We ran rev-vdW-DF2 on CH$_{3}$OH(a) → CH$_{2}$OH(a) + H(a) on Rh(211) precovered with 1.7 hexafluoroacetylacetonato ligands/nm² (1.78 nm² cell, hfac: hexafluoroacetylacetonate) (remark: the layer has a lower arrangement that the search missed; the layer rearranges into a higher form than its reference, and a lower one may exist; the search may have missed a lower arrangement of the layer) and found that its C-H distance in the transition state (breaking bond) is 1.45 Å, its magnitude of the transition state's imaginary frequency (rigid slab) is 825 cm-1, its net Bader charge on the adsorbate in the transition state is 0.15 e and its zero-point correction to the forward barrier is -0.19 eV.
We ran rev-vdW-DF2 on the surface reaction CH$_{3}$CH(CH$_{3}$)OH_ads → CH$_{3}$C(CH$_{3}$)OH_ads + H_ads on Ir(111) with 2.9 × 10¹⁴ cm⁻² of preadsorbed CH$_{2}$CHCH$_{2}$ (surface cell area 1.03 nm²) (remark: the layer rearranges into a higher form than its reference, and a lower one may exist) and found that its C-H distance in the transition state (breaking bond) is 1.67 Å, its magnitude of the transition state's imaginary frequency (rigid slab) is 701 cm-1, its net Bader charge on the adsorbate in the transition state is 0.11 e and its zero-point correction to the forward barrier is -0.17 eV.